Simulation summary

CsHS2O7 in P-1
functional: DFT-r2SCAN
ρ: 2.91 g/cm3
decomposition energy (negative if stable): -13 meV atom⁻¹
crystal binding energy relative to isolated atoms: 4.14 eV/atom

GaRh3O6 in R3
functional: DFT-r2SCAN
ρ: 7.59 g/cm3
decomposition energy (negative if stable): 27 meV atom⁻¹
crystal binding energy relative to isolated atoms: 4.79 eV/atom

BaCrH3 in Pm-3m
functional: r²SCAN+rVV10
ρ: 4.78 g/cm3
crystal binding energy relative to isolated atoms: 2.92 eV/atom
DOS(EF): 0.195 per eV per atom

TiH4As2O9 in I4
functional: DFT-r2SCAN
ρ: 3.36 g/cm3
decomposition energy (negative if stable): 43 meV atom⁻¹
crystal binding energy relative to isolated atoms: 4.38 eV/atom
expt.: TiH4As2O9 (α, P21/c): density = 3.34 g/cm³

Nb2Sb3S4Cl in P-6m2
functional: vdW-DF-cx
ρ: 5.53 g/cm3
decomposition energy (negative if stable): 53 meV atom⁻¹
DOS(EF): 0.21 per eV per atom

Zr3CON in Imm2
functional: DFT-r2SCAN
ρ: 7.03 g/cm3
crystal binding energy relative to isolated atoms: 7.32 eV/atom
DOS(EF): 0.32 per eV per atom

GaTeCl in Cmc2_1
functional: r²SCAN+rVV10
ρ: 4.48 g/cm3
crystal binding energy relative to isolated atoms: 3.16 eV/atom
expt.: GaTeCl (phase not stated): density = 4.17 g/cm³

RbPt4Ge3 in P4/mmm
functional: DFT-r2SCAN
ρ: 10.68 g/cm3
decomposition energy (negative if stable): 29 meV atom⁻¹
crystal binding energy relative to isolated atoms: 4.84 eV/atom
DOS(EF): 0.36 per eV per atom

ZrHCl in R-3m
functional: DFT-r2SCAN
ρ: 4.49 g/cm3
decomposition energy (negative if stable): 55 meV atom⁻¹
crystal binding energy relative to isolated atoms: 4.35 eV/atom
DOS(EF): 0.28 per eV per atom

SbAsO4 in I41/amd
functional: DFT-r2SCAN
ρ: 5.31 g/cm3
decomposition energy (negative if stable): 141 meV atom⁻¹
crystal binding energy relative to isolated atoms: 4.05 eV/atom

Mg3Cu2Sn3 in P3m1
functional: DFT-r2SCAN
ρ: 5.36 g/cm3
decomposition energy (negative if stable): 72 meV atom⁻¹
crystal binding energy relative to isolated atoms: 2.96 eV/atom
DOS(EF): 0.30 per eV per atom

Ti2B2C in R-3m
functional: DFT-r2SCAN
ρ: 4.68 g/cm3
decomposition energy (negative if stable): 9 meV atom⁻¹
crystal binding energy relative to isolated atoms: 6.93 eV/atom
DOS(EF): 0.10 per eV per atom

cadmium thiogallate (CdGa2S4)
functional: DFT-r2SCAN
ρ: 3.95 g/cm3
decomposition energy (negative if stable): -30 meV atom⁻¹
crystal binding energy relative to isolated atoms: 3.50 eV/atom
expt.: density = 4.03 g/cm³ (defect chalcopyrite)

Ca3PdGa5 in P-62m
functional: DFT-r2SCAN
ρ: 4.95 g/cm3
decomposition energy (negative if stable): 34 meV atom⁻¹
crystal binding energy relative to isolated atoms: 3.36 eV/atom
DOS(EF): 0.38 per eV per atom

Li2Ni2CoO5 in C2/m
functional: r²SCAN+U
ρ: 5.37 g/cm3
decomposition energy (negative if stable): 34 meV atom⁻¹
DOS(EF): 0.21 per eV per atom

Li2PtSn in F-43m
functional: DFT-r2SCAN
ρ: 8.68 g/cm3
decomposition energy (negative if stable): -58 meV atom⁻¹
crystal binding energy relative to isolated atoms: 3.71 eV/atom
DOS(EF): 0.32 per eV per atom